Compound, Space group, System, Functional, Remark, Result
4H-SiC, -, "B(C)-Cl(C) complex, 4H polytype, charge -2, C1 symmetry, local vibrational mode: the only one, mainly a stretch of Si-B", r²SCAN, may lie within the host's longitudinal optical band, "isotopic shift Δν in the harmonic approximation (¹⁰B relative to ¹¹B at the B atom of the defect) 32.3 cm^-1; Δω_harm (²⁸Si→³⁰Si, one Si at 1.86 Å from defect B) -3.9 cm^-1"
wurtzite GaN, P63mc, "B on Ga's site next to Mn on Ga's site, charge 0, C1 symmetry, local vibrational mode: the 5th highest of 9, mostly of atoms other than the defect's B, in a phonon gap", r²SCAN, "its lab check passed, but had no case like this", ¹⁴N → ¹⁵N isotope shift of the harmonic frequency for substitution at a nearby N atom -7.7 cm^-1